compound	functional	remark	transition-state energy relative to the adsorbed reactant [eV]
the reaction Ni(CH3)Cl* → NiCl* + CH3* on Al-terminated NiAl(100)	rev-vdW-DF2	this method missed its lab check; the saddle has no imaginary mode on a rigid slab	0.48